{"formula": "SrScAs", "sg": "No. 139", "xc": "DFT-r2SCAN", "atomic volume [Å3/atom]": 26.2}
{"formula": "Sc4As3Se", "sg": "Pm-3m", "case": "neutral Se interstitial, 32-atom cell", "xc": "BEEF-vdW", "density of electronic states g(E) within roughly 0.4 eV on either side of the Fermi level [states/eV per atom]": 0.239}
{"formula": "ordered Mg0.5Zn1.5BiSbN4", "sg": "No. 1", "xc": "DFT-r2SCAN", "excess enthalpy over a mechanical mixture of Pmn21 Mg2BiSbN4 and Pmn21 Zn2BiSbN4 [meV/atom]": 1.283}
{"formula": "Zr6RhAs2", "sg": "No. 157", "case": "V_Zr^0 defect (14-fold site), calculated in a cell of 27 atoms", "xc": "DFT-r2SCAN", "density of electronic states g(E) within roughly 0.4 eV on either side of the Fermi level [states/eV per atom]": 0.759}